First-principles data

| formula | symmetry | system | method | remark | volume [Å^3/atom] |
|---|---|---|---|---|---|
| copper lead telluride Cu$_2$PbTe$_3$ | Imm2, #44 | - | GGA-PBEsol | - | 29 |
| hafnium indium germanide Hf$_2$InGe | P4/mmm, #123 | - | r²SCAN | - | 20 |
| hafnium niobium tungsten carbide Hf$_2$Nb$_2$WC$_5$ | R3m, #160 | +0.8% biaxial strain in the (0001) plane | r²SCAN | - | 12 |
| Ta$_5$VCo$_{10}$ intermetallic | Immm, #71 | +1.5% biaxial strain in the (001) plane | r²SCAN | doubtful: it relaxed to a cell whose proportions differ from the given one's by over 8% | 13 |
| tin germanide SnGe$_3$ | R3m, #160 | at 0.5 GPa | r²SCAN | - | 26 |
| Rh$_5$Pt intermetallic | Cmmm, #65 | - | DFT-LDA | - | 14 |
| NbOF$_2$ | P4/mmm, #123 | - | GGA-PBEsol | - | 16 |
| Fe5Ir | P4/mmm | - | MACE-MPA-0 (machine-learned potential) | - | 12 |